trigonal Ga$_3$P$_2$As (P3m1, #156) by WC => calculated bandgap energy 1.16 eV